Computed values

RPBE molecular dynamics predicts that one impact of a neutral 25 eV Ar atom on α-cristobalite SiO2(101) with 4.9 F per nm² (incident along the normal, aimed at a point 0.1 Å from the highest Si atom, on a line that passes 0.72 Å from F 1.3 Å above the top and 0.10 Å from Si 0.1 Å below the top, slab at 0 K) (remark: not checked against measurements; one trajectory, not a mean) has a number of original slab bonds still broken between the remaining atoms after relaxation of 1 and a number of new slab bonds among the atoms that stay, after relaxing of 2.
r²SCAN molecular dynamics gives one impact of a neutral 15 eV Ar atom on adsorbate-free amorphous InGaZnO$_4$ (θ$_i$ = 0°, aim point 0.1 Å off the centre of the largest gap between the top atoms, impact parameters 1.13 Å to O (1.8 Å below the top) and 1.83 Å to Zn (2.4 Å below the top), T = 0 K) (remark: not checked against measurements; one trajectory, not a mean; a learned potential made the glass) a number of original slab bonds still broken between the remaining atoms after relaxation of 3 and a number of new slab bonds among the atoms that stay, after relaxing of 4.
r²SCAN molecular dynamics predicts that one impact of a neutral 35 eV Ar atom on adsorbate-free amorphous Al$_2$O$_3$ (perpendicular incidence, aimed at a spot 0.1 Å from the uppermost Al, trajectory missing an Al 0.5 Å below the top by 0.10 Å and an O at the top by 1.69 Å, substrate temperature 0 K) (remark: not checked against measurements; one trajectory, not a mean; a learned potential made the glass) has a number of original slab bonds still broken between the remaining atoms after relaxation of 2 and a number of new slab bonds among the atoms that stay, after relaxing of 4.
r²SCAN molecular dynamics gives one impact of a neutral 15 eV Ar atom on bare W(110) plus 14.2 F/nm² (normal incidence, aimed 0.1 Å from the highest atom (F), path passing 0.08 Å from F 1.6 Å above the top and 1.37 Å from W at the top, slab at 0 K) (remark: not checked against measurements; one trajectory, not a mean) a number of substrate bonds left broken of 0.00.
r²SCAN molecular dynamics predicts that one impact of a neutral 50 eV Ar atom on Mo(110), with half a layer of O in threefold hollows (2×1) (incident along the normal, on a line that passes 0.72 Å from O 1.1 Å above the top and 0.97 Å from Mo 0.1 Å below the top, slab at 0 K) (remark: not checked against measurements; one trajectory, not a mean) has a number of original slab bonds still broken between the remaining atoms after relaxation of 1 and a number of new slab bonds among the atoms that stay, after relaxing of 1.
r²SCAN molecular dynamics predicts that one impact of a neutral 50 eV Kr atom on clean (-111) surface of monoclinic HfO$_2$ (at normal incidence, lateral offsets 0.80 Å from O (1.2 Å down from the top) and 1.59 Å from Hf (1.2 Å down from the top), surface at 0 K) (remark: not checked against measurements; one trajectory, not a mean) has a number of original slab bonds still broken between the remaining atoms after relaxation of 9 and a number of new slab bonds among the atoms that stay, after relaxing of 10.
r²SCAN molecular dynamics gives one impact of a neutral 50 eV Ar atom on bare TiN(100) (incident along the normal, on a line that passes 0.63 Å from N at the top and 1.49 Å from Ti 0.2 Å below the top, slab at 0 K) (remark: not checked against measurements; one trajectory, not a mean) a number of substrate bonds left broken of 0.00.